DFT results

1. monoclinic MgSi in P2₁/m: r2SCAN-L electronic DOS in a window of about ±0.2 eV centered on the Fermi energy 0.201 states/eV per atom, average vF 6.750 10⁵ m/s
2. tetragonal LuMnNO in P4/mmm: WC (remark: not the ground state) electronic DOS in a window of about ±0.2 eV centered on the Fermi energy 0.221 states/eV per atom, average vF 4.806 10⁵ m/s, DOS spin polarization near EF -1.71 %, maximum atom-resolved spin moment 4.112 Bohr magnetons
3. tetragonal Hf₂Ge in I4/mcm: WC electronic DOS in a window of about ±0.2 eV centered on the Fermi energy 0.391 states/eV per atom
4. rhombohedral CoNi₂Ag in R3̄m: rev-vdW-DF2 electronic DOS in a window of about ±0.2 eV centered on the Fermi energy 1.241 states/eV per atom, average vF 2.838 10⁵ m/s, DOS spin polarization near EF -73.02 %, maximum atom-resolved spin moment 1.735 Bohr magnetons
5. ScCu2Al in Fm-3m: optB88-vdW electronic DOS in a window of about ±0.2 eV centered on the Fermi energy 0.413 states/eV per atom, average vF 5.593 10⁵ m/s
6. orthorhombic TaVPt₆ in Cmmm, ε_biax = +0.8% in the (001) plane: vdW-DF electronic DOS in a window of about ±0.2 eV centered on the Fermi energy 0.621 states/eV per atom, DOS spin polarization near EF 26.47 %, maximum atom-resolved spin moment 1.175 Bohr magnetons
7. MgPtPd2 in P4/mmm: optB88-vdW electronic DOS in a window of about ±0.2 eV centered on the Fermi energy 0.937 states/eV per atom
8. tetragonal YScCuAg in P4mm, using the YScAuAg cell parameters: LDA electronic DOS in a window of about ±0.2 eV centered on the Fermi energy 0.759 states/eV per atom, average vF 3.843 10⁵ m/s
9. Pb4SbBiO in I4mm: mBEEF electronic DOS in a window of about ±0.2 eV centered on the Fermi energy 0.208 states/eV per atom
10. cubic Ba₂IrPtO₆ in Fm3̄m: PBEsol+U (remark: not the ground state) electronic DOS in a window of about ±0.2 eV centered on the Fermi energy 1.234 states/eV per atom
11. orthorhombic Ba₂Ga₃Sn in Pmm2: PBEsol electronic DOS in a window of about ±0.2 eV centered on the Fermi energy 0.527 states/eV per atom, VRH shear modulus G 31.79 GPa, E_VRH 76.01 GPa, polarization-averaged intraband plasma energy 2.590 eV, direction-averaged resistivity scaling figure of merit (ρ0λ) 28.24 10⁻¹⁶ Ω m², Poisson's ratio from the Hill-averaged bulk and shear moduli 0.196
12. tetragonal BaCaMg in I4mm, ε_biax = +2% in the (110) plane: PBEsol electronic DOS in a window of about ±0.2 eV centered on the Fermi energy 1.086 states/eV per atom, average vF 3.189 10⁵ m/s, energy relative to the unstrained structure 4.023 meV/atom, average in-plane normal stress (+ tensile, − compressive) 0.744 GPa
13. VTa2 in I4/mmm: LDA electronic DOS in a window of about ±0.2 eV centered on the Fermi energy 1.460 states/eV per atom, average vF 4.152 10⁵ m/s
14. SrHg2Al2 in I4/mmm: HSE12s electronic DOS in a window of about ±0.2 eV centered on the Fermi energy 0.319 states/eV per atom
15. TaMo2SiC4 in P3m1: HSE06 electronic DOS in a window of about ±0.2 eV centered on the Fermi energy 0.099 states/eV per atom
16. cubic CaMgAg₄ in F4̄3m: PBEsol electronic DOS in a window of about ±0.2 eV centered on the Fermi energy 0.525 states/eV per atom, VRH shear modulus G 26.83 GPa, E_VRH 71.97 GPa, elastic stiffness c11 101.3 GPa, elastic stiffness c12 62.73 GPa, elastic stiffness c44 33.44 GPa
17. cubic V₃Mo₅ in Im3̄m: LDA (VWN) electronic DOS in a window of about ±0.2 eV centered on the Fermi energy 0.552 states/eV per atom
18. tetragonal CdAg₅ in P4/mmm: rSCAN electronic DOS in a window of about ±0.2 eV centered on the Fermi energy 0.266 states/eV per atom
19. AgCu5 in P4/mmm, +1.5% uniaxial strain along [110]: HSE06 electronic DOS in a window of about ±0.2 eV centered on the Fermi energy 0.236 states/eV per atom, energy relative to the unstrained structure 0.187 meV/atom, uniaxial stress (tension positive) 0.721 GPa
20. orthorhombic Ta₂NbB₄ in Immm: r2SCAN+SOC electronic DOS in a window of about ±0.2 eV centered on the Fermi energy 0.265 states/eV per atom
21. Y3PdIn2 in P-3m1: WC electronic DOS in a window of about ±0.2 eV centered on the Fermi energy 0.800 states/eV per atom
22. tetragonal BaPtZn₂Ga in I4mm: HSE06 electronic DOS in a window of about ±0.2 eV centered on the Fermi energy 0.368 states/eV per atom
23. Zr4N in Pm-3m: LDA (VWN) electronic DOS in a window of about ±0.2 eV centered on the Fermi energy 0.832 states/eV per atom
24. tetragonal iridium in I4/mmm: PBEsol electronic DOS in a window of about ±0.2 eV centered on the Fermi energy 1.188 states/eV per atom, average vF 6.515 10⁵ m/s
25. tetragonal V₃Cu₂ in I4/mmm: HSE06 electronic DOS in a window of about ±0.2 eV centered on the Fermi energy 0.518 states/eV per atom
26. tetragonal TaHfW₃ in I4mm: r2SCAN electronic DOS in a window of about ±0.2 eV centered on the Fermi energy 0.845 states/eV per atom, polarization-averaged intraband plasma energy 6.353 eV, bare in-plane plasma frequency ωp,ab 6.964 eV, direction-averaged resistivity scaling figure of merit (ρ0λ) 7.377 10⁻¹⁶ Ω m², resistivity–mean free path product in the basal plane 6.148 10⁻¹⁶ Ω m², c-axis resistivity–mean free path product 12.29 10⁻¹⁶ Ω m²
27. orthorhombic WMoIrPt in Pmmm: r2SCAN electronic DOS in a window of about ±0.2 eV centered on the Fermi energy 0.546 states/eV per atom, average vF 5.183 10⁵ m/s, VRH shear modulus G 187.3 GPa, E_VRH 472.4 GPa, Poisson's ratio from the Hill-averaged bulk and shear moduli 0.261, longitudinal wave speed cL in a polycrystal 5.611 km/s
28. tetragonal BaLa₂Cu in P4mm: r2SCAN electronic DOS in a window of about ±0.2 eV centered on the Fermi energy 1.270 states/eV per atom, average vF 2.899 10⁵ m/s, polarization-averaged intraband plasma energy 3.391 eV, bare in-plane plasma frequency ωp,ab 3.458 eV, unscreened plasma frequency along c 3.253 eV, direction-averaged resistivity scaling figure of merit (ρ0λ) 16.67 10⁻¹⁶ Ω m²
29. tetragonal TaRhAu₂ in P4/mmm: HSE06 electronic DOS in a window of about ±0.2 eV centered on the Fermi energy 0.762 states/eV per atom, average vF 4.147 10⁵ m/s
30. rhombohedral V₂CuC in R3m: r2SCAN+SOC electronic DOS in a window of about ±0.2 eV centered on the Fermi energy 0.895 states/eV per atom, average vF 2.397 10⁵ m/s
31. cubic Cu₄InSn in F4̄3m: HSE06 electronic DOS in a window of about ±0.2 eV centered on the Fermi energy 0.196 states/eV per atom
32. trigonal Hf₂TaSe₂Te₄ in P3m1: v2-sregTM electronic DOS in a window of about ±0.2 eV centered on the Fermi energy 0.394 states/eV per atom